Computed values

| Formula | Space group | Method | Remark | Density of electronic states g(E) within roughly 0.4 eV on either side of the Fermi level [states/eV per atom] |
|---|---|---|---|---|
| Nb4PtRh11 | I4/mmm | r²SCAN+SOC | doubtful: the average over energy may be far from the value at the Fermi level itself, and can even change the other way | 0.575 |